| Compound | Space group | System | Functional | DOS within ~0.4 eV of EF [states/eV per atom] |
|---|---|---|---|---|
| Pd5CuAs | P4/mmm | Ge substituting for As, 1 in 4 | BEEF-vdW | 0.610 |